We ran r2SCAN on r2SCAN+rVV10 geometries on a surface Mo atom (bonded to 10 Mo, and to 2 C of the adsorbate; 0.1 Å above the adsorbate-free surface's top heavy atom; one of 2 alike) beside intact adsorbed RuCp2 on pristine Mo(110) (adsorbed at a surface density of 0.89 × 10¹⁴ per cm²) (remark: partly dissociated, with a bond stretched by over 18%) and found that its ground-state partial charge on Mo from Bader analysis is 0.22 e and its Mo Bader charge (core-hole state, incl. hole charge) is -0.22 e.